{"compound": "spinel Ag2WO4", "method": "r2SCAN", "shear modulus [GPa]": 11, "Young modulus [GPa]": 31}
{"compound": "monoclinic ScOF", "space_group": "P21/c", "method": "HSE06, without spin-orbit coupling", "calculated photodiode band gap [eV]": 6.40}
{"compound": "MgHg2Te3", "space_group": "Cc, monoclinic", "method": "r2SCAN+rVV10", "mass per unit volume [g/cm3]": 6.53, "energy relative to competing phases [meV/atom]": 14, "E_coh [eV atom⁻¹]": 2.24}
{"compound": "InAlTe3", "space_group": "Cc, monoclinic", "method": "r2SCAN+rVV10", "net magnetization [Bohr magnetons per atom]": 0.0}
{"compound": "Ti2SnO6", "space_group": "P-31m, trigonal", "method": "r2SCAN", "highest principal lattice thermal conductivity (LTC) at 300 K from an r2SCAN phonon BTE calculation [W m⁻¹ K⁻¹]": 8.40, "r2SCAN isotope effect P = (κ_pure − κ_nat)/κ_nat on the lattice thermal conductivity at 300 K [%]": 0.69}
{"compound": "RbMoSbO6", "space_group": "Ima2", "method": "Boltzmann equation in r2SCAN", "wave-like tunneling fraction of the lattice thermal conductivity at 300 K from the Boltzmann transport equation with r2SCAN [%]": 21.06, "ratio of largest to smallest principal lattice thermal conductivity at 300 K from the phonon Boltzmann equation at the r²SCAN level": 1.45, "minimum principal component of κph(300 K) from the BTE at the r²SCAN level [W m⁻¹ K⁻¹]": 1.63, "average relative linewidth ⟨Γ/ω⟩ at 300 K from the r2SCAN phonon Boltzmann equation [%]": 2.48, "orientationally averaged κ_lat at 300 K from r2SCAN [W m⁻¹ K⁻¹]": 1.99}
{"compound": "Hg3BeTe4", "space_group": "P-43m, cubic", "method": "AMSET without the carriers' screening of phonons (r2SCAN's bands fitted to HSE06's, with spin-orbit coupling)", "POP share of the total hole scattering rate at 600 K (pure crystal) [%]": 96, "ratio of the maximum p-type power factor along the best axis to the worst-axis power factor at the same carrier concentration (AMSET, 600 K)": 1.0, "AMSET best-axis power factor S²σ at optimal hole doping at 600 K [μW/(cm K²)]": 13.2, "p-type conductivity at p = 10¹⁹ cm⁻³ and 600 K (AMSET) [S/cm]": 32, "μp from AMSET at 600 K and 10¹⁹ holes/cm³ [cm² V⁻¹ s⁻¹]": 20}
{"compound": "Sr2AsBr", "space_group": "R-3m", "method": "r2SCAN+rVV10", "shear modulus [GPa]": 21, "Young modulus [GPa]": 51}
{"compound": "HfW2O8", "space_group": "C2/m, monoclinic", "method": "r2SCAN+rVV10", "mean atomic volume [A^3/atom]": 14}
{"compound": "CaMg5O6", "space_group": "C2/m", "system": "temperature: 300", "method": "r2SCAN", "lattice contribution to the c-axis thermal conductivity at 300 K from Boltzmann transport theory at the r2SCAN level [W m⁻¹ K⁻¹]": 15.29}
{"compound": "Ni2GeO4", "space_group": "Fd-3m, cubic", "system": "temperature: 300", "method": "Boltzmann equation in PET-OMat, on a structure that the potential relaxed and DFT didn't", "remark": "without scattering by spins", "lattice thermal conductivity κb at 300 K from BTE calculations with an ML potential [W m⁻¹ K⁻¹]": 28.94, "κL,c(300 K) from MLIP + phonon BTE [W m⁻¹ K⁻¹]": 28.94}
{"compound": "La5ZnPb3", "space_group": "P6_3/mcm, hexagonal", "method": "r2SCAN", "net magnetization [Bohr magnetons per atom]": 0.3}
{"compound": "CuHg2AlTe4", "space_group": "Pmn2_1, orthorhombic", "method": "strained cells' levels (r2SCAN, without spin-orbit coupling)", "hole deformation potential [eV]": 2.3}
{"compound": "(114)-oriented Pd4Cu3Al2 surface", "space_group": "I4/mmm, tetragonal", "method": "PBEsol", "surface energy [J/m^2]": 1.8}
{"compound": "NaSmTe2", "space_group": "R-3m, rhombohedral", "method": "DD-r2SCANH", "remark": "4f levels left out", "calculated electronic band gap [eV]": 2.2}
{"compound": "NaBaBi", "space_group": "P-62m", "system": "temperature: 300, mass of: Bi, mass: 72.6", "method": "Boltzmann equation in r2SCAN, with Bi's mass set to 72.6", "directionally averaged κL at 300 K from the r2SCAN phonon BTE with one element's mass altered [W m⁻¹ K⁻¹]": 1.39, "largest eigenvalue of κ_lat (r2SCAN, phonon BTE, T = 300 K, one element's mass altered) [W m⁻¹ K⁻¹]": 1.74, "r2SCAN BTE phonon thermal conductivity κph in the direction of poorest heat conduction at 300 K, with one element assigned a different mass [W m⁻¹ K⁻¹]": 1.21, "κ_lat anisotropy ratio (max/min) at 300 K from the r2SCAN phonon BTE with mass substitution on a single element": 1.43, "κ_lat (avg., isotopically pure, 300 K, r2SCAN-BTE, mass of one element modified) [W m⁻¹ K⁻¹]": 1.39, "mean phonon Γ/ω at 300 K (r2SCAN BTE, atomic mass of one species altered) [%]": 1.93}